Relaxed structures from a DFT study of these cases:
- interstitial Ar in CoSi2 (Fm-3m); Ar takes a site of Co and pushes that atom out
- a neutral Co vacancy in CoSi2 (Fm-3m)
- Ar trapped at a vacancy of Co in CoSi2 (Fm-3m)
- a neutral Si vacancy in CoSi2 (Fm-3m)
- Ar trapped at a vacancy of Si in CoSi2 (Fm-3m)
- Ar migration by the interstitial mechanism in CoSi2 (Fm-3m); at rest Ar takes a site of Co and pushes that atom out

They can include metastable forms, forms that only their symmetry keeps from distorting, and reference structures, such as a clean host or a free molecule. Many lattices were held, and may come from another functional. Learned potentials proposed many of the starting structures, and made any amorphous part.

A supercell (1 Ar, 64 Co and 128 Si atoms), relaxed in r2SCAN:
193
Lattice="0 10.6274 10.6274 10.6274 0 10.6274 10.6274 10.6274 0" pbc="T T T"
Si 4.003 4.002 1.343
Si 6.611 6.617 1.34
Si 1.525 1.537 1.536
Si 8.979 9.009 1.615
Co 10.613 7.993 2.634
Co 5.347 2.686 2.686
Co 7.973 5.312 2.659
Si 4.003 1.344 4.001
Si 1.322 3.992 3.991
Si 3.981 3.991 3.99
Si 6.657 4.005 4.004
Si 3.976 6.638 3.995
Si 6.643 6.645 3.982
Si 9.302 6.634 3.999
Si 6.612 9.29 4.012
Si 11.968 9.309 4.03
Si 11.966 11.95 4.029
Si 9.292 9.31 4.059
Si 9.296 11.946 4.06
Co 2.653 2.657 5.312
Co 7.973 2.66 5.312
Co 0.001 5.312 5.312
Co 5.316 5.319 5.318
Co 10.63 5.315 5.315
Co 7.974 7.972 5.32
Co 13.28 7.972 5.309
Co 10.64 10.629 5.319
Co 15.927 10.628 5.305
Co 7.971 13.285 5.315
Si 6.611 1.341 6.617
Si 3.976 3.996 6.637
Si 6.642 3.983 6.645
Si 9.302 3.999 6.633
Si 1.319 6.637 6.636
Si 3.979 6.637 6.637
Si 6.658 6.632 6.631
Si 9.303 6.645 6.644
Si 11.958 6.647 6.646
Si 3.999 9.291 6.631
Si 6.65 9.301 6.639
Si 14.603 9.303 6.645
Si 6.653 11.955 6.642
Si 14.598 11.953 6.641
Si 9.304 14.611 6.646
Si 11.953 14.609 6.641
Si 9.301 9.304 6.664
Si 11.954 9.291 6.654
Si 9.295 11.955 6.657
Si 11.959 11.967 6.658
Co 5.344 7.947 7.947
Co 10.613 2.635 7.993
Co 5.294 2.666 7.961
Co 7.974 5.321 7.971
Co 13.28 5.31 7.971
Co 10.627 7.972 7.972
Co 15.918 7.961 7.96
Co 2.689 10.628 8.022
Co 7.97 10.629 7.98
Co 13.273 10.628 7.968
Co 18.561 10.625 7.956
Co 10.626 13.284 7.971
Co 7.971 15.934 7.967
Co 13.278 15.945 7.972
Si 8.979 1.616 9.009
Si 1.525 9.088 9.087
Si 4.097 9.244 9.243
Si 4.098 12.014 9.245
Si 6.612 4.012 9.29
Si 11.968 4.031 9.308
Si 9.292 4.059 9.309
Si 3.999 6.631 9.29
Si 6.65 6.64 9.301
Si 14.603 6.646 9.303
Si 9.301 6.664 9.303
Si 11.954 6.654 9.29
Si 6.661 9.301 9.3
Si 9.3 9.299 9.298
Si 11.952 9.303 9.303
Si 14.575 9.285 9.284
Si 17.168 9.303 9.302
Si 17.168 11.949 9.298
Si 6.657 11.958 9.295
Si 9.305 11.959 9.303
Si 11.946 11.953 9.297
Si 14.58 11.968 9.29
Si 6.652 14.617 9.304
Si 9.293 14.593 9.295
Si 11.957 14.6 9.294
Si 14.598 14.61 9.298
Si 9.293 17.194 9.31
Si 11.961 17.224 9.303
Co 10.64 5.32 10.628
Co 15.927 5.305 10.628
Co 2.69 8.023 10.627
Co 7.97 7.98 10.629
Co 13.273 7.968 10.627
Co 18.561 7.957 10.625
Co 2.607 10.629 10.628
Co 5.268 10.629 10.629
Co 10.624 10.628 10.627
Co 15.893 10.627 10.626
Ar 20.912 10.621 10.621
Co 2.693 13.236 10.629
Co 7.97 13.277 10.628
Co 13.274 13.287 10.626
Co 18.564 13.295 10.626
Co 10.639 15.935 10.627
Co 15.928 15.951 10.626
Si 11.966 4.03 11.95
Si 9.296 4.06 11.945
Si 17.168 9.299 11.948
Si 9.29 17.195 11.94
Si 11.966 17.228 11.95
Si 6.653 6.643 11.955
Si 14.598 6.642 11.952
Si 9.295 6.658 11.955
Si 11.959 6.659 11.966
Si 4.098 9.246 12.014
Si 6.657 9.296 11.957
Si 9.305 9.304 11.958
Si 11.946 9.297 11.953
Si 14.58 9.291 11.967
Si 4.1 12.014 12.014
Si 6.66 11.964 11.963
Si 9.3 11.952 11.952
Si 11.951 11.959 11.958
Si 14.574 11.961 11.961
Si 17.171 11.953 11.952
Si 6.649 14.614 11.952
Si 9.298 14.598 11.958
Si 11.951 14.595 11.958
Si 14.602 14.614 11.954
Si 17.236 14.636 11.963
Si 14.625 17.256 11.964
Si 19.609 12.244 12.243
Si 12.153 19.721 12.166
Co 2.693 10.63 13.236
Co 7.971 5.316 13.285
Co 13.28 5.313 13.284
Co 10.626 7.972 13.283
Co 15.921 7.962 13.293
Co 7.97 10.628 13.276
Co 13.274 10.627 13.287
Co 18.564 10.627 13.294
Co 10.624 13.284 13.284
Co 15.918 13.29 13.29
Co 21.241 13.262 13.262
Co 13.277 15.944 13.281
Co 15.971 18.572 13.31
Si 9.304 6.646 14.61
Si 11.953 6.642 14.609
Si 6.652 9.305 14.617
Si 9.293 9.296 14.592
Si 11.957 9.295 14.6
Si 14.598 9.299 14.61
Si 6.649 11.952 14.613
Si 9.298 11.959 14.597
Si 11.951 11.959 14.594
Si 14.602 11.955 14.614
Si 17.236 11.964 14.635
Si 9.3 14.609 14.608
Si 11.956 14.613 14.613
Si 14.598 14.617 14.616
Si 17.271 14.61 14.609
Si 19.926 14.622 14.621
Si 11.945 17.264 14.616
Si 14.61 17.266 14.618
Si 17.28 17.251 14.624
Si 14.627 19.916 14.625
Co 7.971 7.967 15.933
Co 13.278 7.972 15.945
Co 10.639 10.628 15.934
Co 13.277 13.281 15.943
Co 15.938 15.938 15.937
Co 15.928 10.627 15.951
Si 9.293 9.311 17.193
Si 11.961 9.303 17.224
Si 9.291 11.94 17.194
Si 11.966 11.95 17.227
Si 17.234 19.911 17.24
Si 14.625 11.965 17.255
Si 11.945 14.616 17.263
Si 14.61 14.618 17.265
Si 17.28 14.625 17.251
Si 14.6 17.26 17.259
Si 17.271 17.273 17.272
Si 19.924 17.254 17.254
Co 15.971 13.311 18.571
Co 21.239 18.617 18.617
Si 19.605 19.634 19.633
Si 12.153 12.166 19.72
Si 14.627 14.626 19.916
Si 17.234 17.24 19.91

A supercell (63 Co and 128 Si atoms), relaxed in r2SCAN:
191
Lattice="0 10.6274 10.6274 10.6274 0 10.6274 10.6274 10.6274 0" pbc="T T T"
Co 2.624 2.625 0
Co 5.313 5.314 0
Co 8.002 8.002 0
Si 1.313 1.315 1.312
Si 3.977 3.977 1.32
Si 6.652 6.652 1.32
Si 9.312 9.313 1.315
Co 2.622 0 2.622
Co 0 2.624 2.623
Co 10.626 8.002 2.625
Co 8.003 10.628 2.624
Co 5.31 2.657 2.657
Co 2.656 5.311 2.657
Co 7.97 5.317 2.657
Co 5.317 7.971 2.657
Si 3.976 1.319 3.977
Si 1.319 3.977 3.977
Si 3.985 3.986 3.986
Si 6.644 3.985 3.985
Si 3.984 6.646 3.985
Si 6.638 6.639 3.986
Si 9.309 6.652 3.978
Si 6.652 9.311 3.977
Si 9.293 9.294 3.998
Si 11.96 9.297 3.998
Si 9.297 11.961 3.999
Si 11.958 11.959 3.997
Co 5.313 0 5.314
Co 2.657 2.657 5.31
Co 7.97 2.657 5.317
Co -0.001 5.314 5.313
Co 5.313 5.314 5.314
Co 10.627 5.314 5.314
Co 2.656 7.971 5.317
Co 7.969 7.971 5.311
Co 5.313 10.627 5.313
Co 10.627 10.628 5.315
Si 3.984 3.985 6.645
Si 6.638 3.986 6.638
Si 3.985 6.639 6.639
Si 6.644 6.645 6.645
Si 9.296 6.642 6.641
Si 11.958 6.644 6.643
Si 6.641 9.297 6.641
Si 9.299 9.3 6.644
Si 11.955 9.296 6.642
Si 14.613 9.299 6.644
Si 6.643 11.958 6.643
Si 9.295 11.956 6.642
Si 11.958 11.959 6.645
Si 14.61 11.956 6.641
Si 9.298 14.614 6.644
Si 11.955 14.611 6.641
Si 6.652 1.319 6.653
Si 9.31 3.978 6.652
Si 1.319 6.653 6.652
Si 3.977 9.311 6.652
Co 8.004 0 8.005
Co 10.627 2.625 8.002
Co 5.317 2.657 7.97
Co 2.656 5.318 7.971
Co 7.97 5.311 7.97
Co -0.001 8.004 8.004
Co 5.31 7.971 7.97
Co 10.627 7.971 7.971
Co 2.623 10.628 8.003
Co 7.97 10.627 7.971
Co 13.284 10.628 7.97
Co 10.627 13.285 7.97
Si 9.313 1.317 9.314
Si 6.651 3.978 9.31
Si 9.293 3.998 9.294
Si 11.96 3.999 9.297
Si 6.641 6.641 9.297
Si 9.299 6.644 9.3
Si 11.955 6.642 9.296
Si 14.613 6.644 9.299
Si 3.977 6.652 9.31
Si 1.315 9.313 9.313
Si 3.998 9.294 9.294
Si 6.644 9.3 9.3
Si 9.297 9.298 9.297
Si 11.957 9.3 9.3
Si 14.61 9.296 9.296
Si 17.257 9.296 9.296
Si 3.998 11.961 9.297
Si 6.642 11.956 9.296
Si 9.3 11.958 9.3
Si 11.954 11.955 9.297
Si 14.612 11.959 9.299
Si 17.256 11.958 9.294
Si 6.643 14.614 9.299
Si 9.295 14.611 9.296
Si 11.958 14.613 9.299
Si 14.61 14.611 9.296
Si 9.295 17.258 9.296
Si 11.957 17.256 9.294
Co 8.001 2.626 10.627
Co 5.313 5.314 10.627
Co 10.627 5.316 10.628
Co 2.624 8.003 10.627
Co 7.97 7.971 10.627
Co 13.284 7.971 10.627
Co 5.316 10.628 10.628
Co 10.627 10.627 10.627
Co 15.939 10.627 10.627
Co 7.97 13.285 10.627
Co 13.284 13.284 10.627
Co 10.627 15.94 10.627
Si 19.939 11.942 11.94
Si 17.276 14.603 11.944
Si 14.602 17.278 11.944
Si 11.939 19.939 11.94
Si 9.296 3.999 11.961
Si 11.958 3.998 11.958
Si 6.643 6.644 11.958
Si 9.295 6.642 11.956
Si 11.958 6.645 11.959
Si 14.61 6.641 11.956
Si 3.998 9.298 11.96
Si 6.642 9.296 11.956
Si 9.3 9.3 11.957
Si 11.954 9.297 11.954
Si 14.612 9.299 11.959
Si 17.255 9.294 11.957
Si 3.997 11.959 11.958
Si 6.644 11.959 11.959
Si 9.297 11.955 11.954
Si 11.957 11.957 11.957
Si 14.61 11.955 11.955
Si 17.256 11.962 11.961
Si 6.64 14.611 11.956
Si 9.298 14.613 11.959
Si 11.954 14.611 11.955
Si 14.613 14.614 11.958
Si 9.293 17.256 11.958
Si 11.96 17.257 11.961
Co 10.627 7.97 13.284
Co 7.97 10.628 13.284
Co 13.283 10.628 13.284
Co 10.627 13.284 13.284
Co 15.943 13.285 13.285
Co 13.284 15.945 13.284
Co 18.598 15.938 13.284
Co 15.937 18.599 13.284
Si 9.298 6.644 14.614
Si 11.955 6.641 14.61
Si 6.644 9.299 14.614
Si 9.295 9.296 14.61
Si 11.958 9.299 14.613
Si 14.61 9.297 14.611
Si 17.277 11.944 14.603
Si 6.64 11.956 14.611
Si 9.299 11.959 14.613
Si 11.954 11.955 14.61
Si 14.613 11.958 14.613
Si 9.296 14.611 14.611
Si 11.957 14.614 14.613
Si 14.609 14.611 14.61
Si 17.268 14.616 14.616
Si 19.935 14.602 14.602
Si 11.944 17.278 14.603
Si 14.616 17.269 14.616
Si 17.269 17.27 14.609
Si 14.601 19.936 14.602
Co 10.626 10.627 15.939
Co 13.284 13.284 15.944
Co 18.598 13.284 15.937
Co 15.941 15.941 15.941
Co 13.284 18.599 15.937
Co 18.597 18.598 15.944
Si 9.296 9.297 17.257
Si 11.957 9.294 17.256
Si 14.602 11.944 17.277
Si 9.293 11.958 17.256
Si 11.96 11.961 17.256
Si 11.944 14.603 17.277
Si 14.615 14.616 17.269
Si 17.269 14.609 17.27
Si 14.609 17.27 17.27
Si 17.268 17.269 17.269
Si 19.934 17.278 17.277
Si 17.277 19.936 17.278
Co 15.937 13.284 18.598
Co 13.284 15.938 18.598
Co 18.597 15.944 18.597
Co 15.944 18.598 18.597
Si 11.941 11.943 19.939
Si 14.602 14.603 19.935
Si 17.277 17.278 19.935
Si 19.941 19.942 19.943

A supercell (1 Ar, 63 Co and 128 Si atoms), relaxed in r2SCAN:
192
Lattice="0 10.6274 10.6274 10.6274 0 10.6274 10.6274 10.6274 0" pbc="T T T"
Co 2.653 2.654 0.002
Co 5.312 5.314 -0.001
Ar 10.628 10.626 0.008
Si 4.002 4.003 1.337
Si 6.626 6.627 1.333
Si 1.585 1.587 1.587
Si 9.039 9.041 1.583
Co 2.654 0.002 2.655
Co 0 2.655 2.655
Co 5.322 2.662 2.661
Co 7.966 5.308 2.66
Co 5.306 7.967 2.66
Co 10.626 7.974 2.653
Co 7.973 10.627 2.653
Si 4.002 1.337 4.003
Si 1.336 4.003 4.003
Si 3.982 3.984 3.983
Si 6.641 3.99 3.989
Si 3.988 6.642 3.989
Si 6.641 6.643 3.983
Si 9.294 6.628 4.001
Si 6.627 9.295 4.001
Si 9.297 9.299 4.056
Si 11.956 9.303 4.058
Si 9.301 11.958 4.058
Si 11.954 11.956 4.058
Co 5.313 0 5.313
Co 2.66 2.662 5.323
Co 7.966 2.66 5.307
Co 5.315 5.317 5.316
Co 10.626 5.313 5.313
Co 2.659 7.967 5.307
Co 7.968 7.969 5.322
Co 13.286 7.967 5.319
Co 10.626 10.628 5.331
Si 6.626 1.333 6.627
Si 3.989 3.99 6.641
Si 6.641 3.984 6.642
Si 9.294 4.001 6.628
Si 1.332 6.628 6.627
Si 3.982 6.643 6.642
Si 6.641 6.643 6.642
Si 9.299 6.644 6.644
Si 11.954 6.647 6.647
Si 4 9.296 6.628
Si 6.643 9.301 6.644
Si 14.61 9.303 6.647
Si 6.646 11.956 6.647
Si 14.606 11.951 6.643
Si 9.302 14.611 6.647
Si 11.95 14.607 6.643
Si 9.297 9.298 6.665
Si 11.958 9.292 6.659
Si 9.291 11.96 6.659
Si 11.963 11.964 6.663
Co 5.306 2.66 7.966
Co 10.626 2.652 7.974
Co 2.659 5.308 7.967
Co 7.968 5.322 7.968
Co 13.286 5.319 7.966
Co 5.321 7.969 7.968
Co 10.627 7.973 7.973
Co 15.93 7.966 7.965
Co 7.972 10.629 7.973
Co 13.28 10.627 7.973
Co 18.599 10.625 7.972
Co 10.626 13.281 7.973
Co 7.964 15.931 7.965
Si 9.042 1.581 9.043
Si 1.581 9.042 9.042
Si 6.627 4.002 9.295
Si 9.297 4.056 9.298
Si 11.957 4.057 9.302
Si 4 6.629 9.295
Si 6.643 6.644 9.3
Si 14.609 6.647 9.303
Si 9.297 6.665 9.298
Si 11.958 6.66 9.291
Si 4.054 9.299 9.298
Si 6.664 9.298 9.298
Si 9.297 9.298 9.298
Si 11.955 9.304 9.303
Si 14.59 9.29 9.29
Si 17.195 9.299 9.298
Si 4.056 11.958 9.302
Si 6.658 11.959 9.291
Si 9.302 11.957 9.303
Si 11.95 11.951 9.297
Si 14.593 11.962 9.294
Si 17.196 11.952 9.296
Si 6.646 14.611 9.303
Si 9.289 14.591 9.29
Si 11.961 14.595 9.295
Si 14.606 14.607 9.298
Si 9.297 17.197 9.298
Si 11.951 17.197 9.296
Co 7.973 2.652 10.627
Co 5.312 5.314 10.627
Co 10.626 5.331 10.627
Co 2.651 7.975 10.627
Co 7.972 7.973 10.628
Co 13.279 7.974 10.627
Co 18.599 7.973 10.625
Co 5.33 10.628 10.627
Co 10.626 10.627 10.627
Co 15.922 10.627 10.626
Co 7.972 13.281 10.627
Co 13.28 13.281 10.625
Co 10.625 15.923 10.626
Si 9.301 4.058 11.957
Si 11.954 4.059 11.955
Si 6.646 6.648 11.955
Si 14.606 6.644 11.951
Si 9.291 6.66 11.959
Si 11.963 6.664 11.963
Si 4.057 9.303 11.957
Si 6.658 9.292 11.959
Si 9.302 9.304 11.956
Si 11.95 9.298 11.95
Si 14.593 9.295 11.962
Si 17.195 9.297 11.951
Si 4.057 11.956 11.955
Si 6.662 11.964 11.963
Si 9.297 11.951 11.95
Si 11.955 11.956 11.955
Si 14.588 11.956 11.956
Si 17.197 11.956 11.956
Si 6.642 14.607 11.951
Si 9.294 14.595 11.962
Si 11.955 14.589 11.956
Si 14.609 14.61 11.953
Si 17.252 14.626 11.958
Si 9.295 17.197 11.951
Si 11.954 17.198 11.955
Si 14.625 17.253 11.958
Si 19.671 12.213 12.212
Si 12.213 19.67 12.214
Co 7.966 5.32 13.287
Co 13.287 5.324 13.288
Co 5.318 7.967 13.287
Co 10.626 7.974 13.28
Co 7.972 10.627 13.28
Co 13.28 10.626 13.281
Co 10.624 13.281 13.28
Co 15.931 13.286 13.285
Co 13.284 15.932 13.285
Si 9.302 6.648 14.61
Si 11.95 6.644 14.606
Si 6.646 9.303 14.61
Si 9.289 9.29 14.59
Si 11.961 9.295 14.594
Si 14.606 9.299 14.606
Si 6.643 11.951 14.606
Si 9.294 11.962 14.594
Si 11.955 11.956 14.589
Si 14.609 11.954 14.61
Si 17.251 11.959 14.626
Si 9.297 14.607 14.606
Si 11.952 14.61 14.61
Si 14.61 14.612 14.611
Si 17.27 14.612 14.612
Si 19.92 14.627 14.627
Si 11.958 17.253 14.626
Si 14.611 17.271 14.611
Si 17.263 17.265 14.612
Si 14.626 19.921 14.627
Co 10.626 5.314 15.941
Co 7.964 7.966 15.931
Co 10.625 10.627 15.923
Co 15.939 10.627 15.941
Co 13.284 13.285 15.931
Co 18.593 13.288 15.947
Co 15.936 15.938 15.937
Si 9.297 9.299 17.196
Si 11.95 9.296 17.196
Si 9.295 11.952 17.197
Si 11.955 11.956 17.198
Si 14.624 11.959 17.253
Si 11.957 14.626 17.253
Si 14.611 14.612 17.27
Si 17.263 14.613 17.264
Si 14.611 17.265 17.264
Si 17.269 17.271 17.27
Si 19.916 17.252 17.251
Si 17.25 19.918 17.251
Co 13.278 10.627 18.602
Co 15.945 13.288 18.594
Co 21.251 18.6 18.6
Si 12.21 12.212 19.673
Si 19.669 19.67 19.67
Si 14.626 14.627 19.921
Si 17.25 17.252 19.917

A supercell (64 Co and 127 Si atoms), relaxed in r2SCAN:
191
Lattice="0 10.6274 10.6274 10.6274 0 10.6274 10.6274 10.6274 0" pbc="T T T"
Co 5.291 5.292 -0.001
Co 0.085 0.086 0.085
Co 2.571 2.572 0.086
Si 3.969 3.97 1.339
Si 6.643 6.644 1.314
Si 9.318 9.319 1.336
Co 2.572 0.086 2.572
Co 0.086 2.572 2.571
Co 5.327 2.665 2.664
Co 2.664 5.328 2.664
Co 7.969 5.317 2.651
Co 10.62 7.958 2.662
Co 7.957 10.621 2.663
Si 3.97 1.34 3.97
Si 1.339 3.97 3.969
Si 3.989 3.99 3.989
Si 6.649 3.995 3.994
Si 3.994 6.65 3.994
Si 6.64 6.641 3.98
Si 9.295 6.639 3.992
Si 6.638 9.296 3.992
Si 9.293 9.294 3.986
Si 11.949 9.318 3.966
Si 9.317 11.95 3.966
Si 11.956 11.957 4.028
Co 5.291 0 5.292
Co 2.664 2.665 5.327
Co 7.969 2.652 5.316
Co -0.001 5.292 5.291
Co 5.319 5.32 5.319
Co 10.632 5.316 5.315
Co 7.968 7.969 5.318
Co 13.284 7.993 5.29
Co 10.62 10.622 5.325
Si 6.643 1.315 6.643
Si 3.994 3.995 6.649
Si 6.64 3.981 6.64
Si 9.295 3.993 6.638
Si 1.314 6.644 6.643
Si 3.98 6.641 6.64
Si 6.644 6.645 6.644
Si 9.302 6.641 6.64
Si 11.973 6.643 6.642
Si 3.992 9.296 6.638
Si 6.64 9.303 6.64
Si 9.295 9.296 6.648
Si 11.957 9.297 6.643
Si 14.613 9.301 6.638
Si 6.642 11.974 6.642
Si 9.296 11.958 6.643
Si 11.958 11.959 6.644
Si 14.613 11.954 6.643
Si 9.3 14.614 6.638
Si 11.952 14.614 6.643
Co 7.991 0 7.992
Co 5.316 2.652 7.97
Co 10.62 2.664 7.957
Co 2.651 5.317 7.969
Co 7.968 5.319 7.968
Co 13.284 5.29 7.992
Co 5.318 7.968 7.968
Co 10.633 7.969 7.968
Co 15.94 7.97 7.969
Co 2.663 10.621 7.957
Co 7.968 10.634 7.968
Co 13.285 10.627 7.971
Co 10.625 13.286 7.971
Si 9.318 1.337 9.318
Si 6.638 3.993 9.295
Si 9.293 3.987 9.293
Si 11.949 3.967 9.317
Si 3.992 6.639 9.295
Si 6.64 6.641 9.302
Si 9.295 6.649 9.295
Si 11.957 6.644 9.296
Si 14.613 6.639 9.3
Si 1.336 9.319 9.318
Si 3.986 9.294 9.293
Si 6.648 9.296 9.295
Si 9.294 9.295 9.294
Si 11.959 9.301 9.3
Si 14.613 9.296 9.295
Si 17.274 9.301 9.3
Si 3.966 11.95 9.317
Si 6.643 11.958 9.296
Si 9.3 11.96 9.3
Si 11.953 11.954 9.297
Si 14.615 11.956 9.3
Si 17.265 11.951 9.295
Si 6.638 14.614 9.3
Si 9.295 14.614 9.295
Si 11.955 14.616 9.3
Si 14.613 14.614 9.295
Si 9.3 17.275 9.3
Si 11.95 17.267 9.295
Co 7.957 2.663 10.62
Co 5.315 5.316 10.632
Co 10.62 5.326 10.62
Co 2.662 7.958 10.62
Co 7.968 7.969 10.633
Co 13.285 7.972 10.626
Co 18.619 7.992 10.626
Co 5.325 10.622 10.62
Co 10.625 10.626 10.625
Co 15.941 10.626 10.626
Co 7.971 13.286 10.626
Co 13.285 13.286 10.625
Co 10.625 15.942 10.626
Si 9.317 3.967 11.949
Si 3.966 9.318 11.949
Si 11.956 4.029 11.956
Si 6.642 6.643 11.973
Si 9.296 6.644 11.957
Si 11.958 6.645 11.958
Si 14.613 6.644 11.953
Si 6.643 9.297 11.957
Si 9.3 9.301 11.959
Si 11.953 9.298 11.953
Si 14.615 9.301 11.955
Si 17.265 9.296 11.95
Si 4.028 11.957 11.956
Si 6.644 11.959 11.958
Si 9.297 11.954 11.953
Si 11.956 11.957 11.957
Si 14.61 11.951 11.95
Si 17.269 11.957 11.956
Si 19.886 11.954 11.953
Si 6.643 14.614 11.953
Si 9.3 14.616 11.955
Si 11.95 14.611 11.95
Si 14.614 14.615 11.957
Si 17.265 14.612 11.955
Si 9.295 17.267 11.95
Si 11.956 17.27 11.956
Si 14.611 17.266 11.955
Si 11.954 19.887 11.953
Co 7.992 5.29 13.284
Co 5.29 7.993 13.284
Co 10.626 7.972 13.285
Co 15.943 7.97 13.279
Co 7.971 10.627 13.285
Co 13.285 10.626 13.285
Co 10.625 13.286 13.285
Co 15.938 13.284 13.283
Co 13.283 15.939 13.283
Si 9.3 6.639 14.613
Si 11.953 6.644 14.613
Si 6.638 9.301 14.613
Si 9.295 9.296 14.613
Si 11.955 9.301 14.615
Si 14.613 9.296 14.613
Si 6.643 11.954 14.613
Si 9.3 11.956 14.615
Si 11.95 11.951 14.61
Si 14.614 11.958 14.614
Si 17.265 11.956 14.611
Si 9.295 14.614 14.613
Si 11.957 14.615 14.614
Si 14.61 14.611 14.61
Si 17.273 14.612 14.611
Si 19.982 14.557 14.556
Si 11.955 17.266 14.611
Si 14.611 17.275 14.611
Si 17.268 17.269 14.599
Si 14.556 19.983 14.556
Co 7.969 7.97 15.94
Co 13.279 7.97 15.943
Co 10.626 10.626 15.941
Co 15.943 10.633 15.943
Co 13.283 13.284 15.938
Co 18.619 13.285 15.917
Co 15.939 15.94 15.939
Si 9.3 9.301 17.274
Si 11.95 9.296 17.266
Si 9.295 11.951 17.265
Si 11.956 11.957 17.269
Si 14.611 11.956 17.265
Si 11.955 14.612 17.265
Si 14.611 14.612 17.274
Si 17.267 14.6 17.268
Si 14.599 17.269 17.268
Si 17.268 17.269 17.268
Si 19.935 17.268 17.267
Si 17.267 19.936 17.267
Co 10.626 7.992 18.619
Co 15.917 13.285 18.619
Co 18.596 15.941 18.596
Si 11.953 11.954 19.885
Si 17.267 17.268 19.935
Si 14.556 14.557 19.982
Si 19.98 19.981 19.98
